Calculations on B-doped wurtzite Al0.67Sc0.33N with B on 16.7% of cation sites ((0001) thin film, -2% epitaxial strain, one Al24Sc16B8N48 SQS supercell, lowest unconstrained path found for ferroelectric switching of 48 f.u.) with GGA-PBEsol (remark: not checked against measurements) yield a switching barrier of 52.9 meV per formula unit. Calculations on an In atom (bonded to 6 O at 2.10 to 2.61 Å) in a-InGaZnO4 (quenched sample no. 7, free of defects) with LAK on r²SCAN geometries (remark: such values missed their lab check, which had only other elements; a learned potential made the glass) yield a quadrupole coupling C_Q of ¹¹⁵In of -224 MHz. Calculations on the Σ75 (7-51)[11-2] symmetric tilt grain boundary in fluorite CoSi2 with LAK + Landauer transport (remark: the same calculation in r2SCAN missed its lab check on pure metals' clean boundaries; a lower structure may exist) yield a specific resistance of 1.71 fΩ m², a mean electron reflection probability of 57.6 % and a Landauer conductance per area of 0.3376 ×10¹⁵ S/m². With ωB97M-V//ωB97X-D3(BJ), we obtain for the gas-phase dissociative electron attachment e⁻ + GaH3(C2H4) → GaH3⁻ + C2H4 (remark: not checked against measurements) a thermochemical threshold energy at 0 K of 0.09 eV. Calculations on one Al atom on free-standing graphene with a six-atom hole (one ring) whose 6 rim atoms each carry one F with r²SCAN+rVV10 (remark: not checked against measurements; a trap on the path costs more to leave) yield a barrier to pass through the sheet from where it lands of 0.37 eV. Calculations on a single silver solute atom on a substitutional site 1.8 Å below the (100) surface of copper with BEEF-vdW on rescaled rev-vdW-DF2 geometries (remark: the same calculation in rev-vdW-DF2 missed its lab check on pure metals) yield a substitution energy (Ag taken from solid Ag, Cu returned to solid Cu) of 0.48 eV and a segregation energy (from the like site 5.4 Å deep, negative if this site is favored) of 0.04 eV. Calculations on an In atom (bonded to 5 O; 2.84 Å from the defect) at interstitial H (charge -1; as a hydroxyl; nearest metals In at 2.5 Å, Zn at 2.7 Å, In at 2.8 Å, In at 2.8 Å and In at 3.1 Å) in non-crystalline In–Ga–Zn oxide with [In]:[Ga]:[Zn] = 2:1:3 with r²SCAN (remark: not checked against measurements; a learned potential made the glass; it may ionize in a larger cell; metals trap two of the electrons, and in HSE06 such forms are almost never as stable as charge +1; includes a lasting rearrangement of the glass; without the cell's charged background, about 0.2 eV higher per unit of positive charge; with the core hole its sign may differ) yield an initial-state In 1s binding-energy shift (relative to its element's mean in the defect-free film) of -0.09 eV and an initial-state In 1s binding-energy shift (relative to the same atom without the defect) of 0.12 eV. Calculations on interstitial Cl in amorphous In-Ga oxide (In:Ga = 1:5) (at a site where it rests at charge -1 as a chloride ion, with Cl bonded to Ga at 2.51 Å, In at 2.64 Å, Fermi level at the conduction band minimum, against ½Cl2) with HSE (remark: a learned potential made the glass; not checked against measurements; one site in one model) yield a formation energy (charge -1) of -0.60 eV. With rev-vdW-DF2, we obtain for SiH3Cl adsorbed on Si-terminated TiSi(210) (axes b < c < a) (remark: this method missed its lab check on binding energies) a harmonic free energy of adsorption at 10 Pa (200 °C) of -0.19 eV, a harmonic free energy of adsorption at 10 Pa (300 °C) of 0.07 eV and a harmonic free energy of adsorption at 10 Pa (400 °C) of 0.33 eV. Calculations on the reaction CoCp(CO)2 → Co(C5H5)(CO)* + CO* (CoCp(CO)2 = dicarbonyl(cyclopentadienyl)cobalt) at a full inhibitor layer of acetylacetone (enol) (bound by Hacac → C5H7O2* + ½ H2; 2.5 per nm²) on bare (0001) face of ruthenium (1.57 nm² slab cell, gas phase at 10 Pa) with transition-state theory on optB88-vdW//r²SCAN+rVV10 (remark: not checked against measurements; from a constrained structure, not a true saddle; its electronic state is in doubt; the inhibitors move aside, over an unknown barrier; the top may be a constrained point on the way into the layer; with estimated vibrations) yield a log10 of the rate constant of the reaction from the adsorbed state in s⁻¹ (250 °C) of 3.7. Calculations on the bound O–vacancy pair, with the vacancy on the Ru site, in cubic ruthenium monosilicide [Pm-3m] with r²SCAN+rVV10 on rescaled r²SCAN geometries (remark: not checked against measurements) yield a log10 of the vacancies per host atom needed to trap half of the O (100 °C) of -35.1, a log10 of the vacancies per host atom needed to trap half of the O (400 °C) of -19.7 and a log10 of the vacancies per host atom needed to trap half of the O (800 °C) of -12.5. With HSE06 on r²SCAN+rVV10 geometries, we obtain for an anatase TiO2 supercell of 16 formula units with 1 Ti replaced by Ga and 1 H added interstitially (stress-free P1 structure, lowest-energy arrangement identified) (remark: not checked against measurements) a theoretical band gap of 3.70 eV.